1. LiCu3Fe4O12 (space group #204): DFT-r2SCAN crystal density 5.56 g/cm^3, signed distance to the hull of all other phases (positive above) 17 meV/atom, cohesion energy 4.54 eV/atom, DOS at the Fermi level 0.19 per eV per atom
2. W2InC (space group #194): DFT-r2SCAN crystal density 14.25 g/cm^3, cohesion energy 6.18 eV/atom, DOS at the Fermi level 0.873 per eV per atom
3. Pr2Mo4O15 (space group P-1): r²SCAN+rVV10 crystal density 4.69 g/cm^3, signed distance to the hull of all other phases (positive above) 18 meV/atom
4. SrBiO2Cl (space group #65): r²SCAN+rVV10 crystal density 6.05 g/cm^3, signed distance to the hull of all other phases (positive above) 34 meV/atom, cohesion energy 4.56 eV/atom
5. Cs2PtHg (space group #225): DFT-r2SCAN crystal density 7.38 g/cm^3, signed distance to the hull of all other phases (positive above) 193 meV/atom, cohesion energy 1.94 eV/atom
6. KAuSe (space group #194): DFT-r2SCAN crystal density 6.41 g/cm^3, signed distance to the hull of all other phases (positive above) 72 meV/atom, cohesion energy 3.04 eV/atom, DOS at the Fermi level 0.03 per eV per atom
7. CaB2O4 (space group #82): DFT-r2SCAN crystal density 3.16 g/cm^3, cohesion energy 6.53 eV/atom [lab value: CaB2O4 (calciborite, Pccn): density = 2.878 g/cm³]
8. Mn4PN5 (space group C2): DFT-r2SCAN crystal density 4.92 g/cm^3, cohesion energy 4.63 eV/atom, DOS at the Fermi level 0.20 per eV per atom
9. FeRh2Se4 (space group C2/m): DFT-r2SCAN crystal density 7.17 g/cm^3, signed distance to the hull of all other phases (positive above) 41 meV/atom, cohesion energy 4.11 eV/atom
10. SrMnO3 (space group #194): r²SCAN+U crystal density 5.12 g/cm^3, signed distance to the hull of all other phases (positive above) 54 meV/atom
11. RhBe (space group #198): DFT-r2SCAN crystal density 8.44 g/cm^3, signed distance to the hull of all other phases (positive above) 218 meV/atom, cohesion energy 5.03 eV/atom, DOS at the Fermi level 0.54 per eV per atom [lab value: RhBe (Pm-3m): density = 9.036 g/cm³ (X-ray density)]
12. Ni20Be3B6 (space group #225): DFT-r2SCAN crystal density 7.81 g/cm^3, signed distance to the hull of all other phases (positive above) 33 meV/atom, cohesion energy 5.14 eV/atom, DOS at the Fermi level 0.42 per eV per atom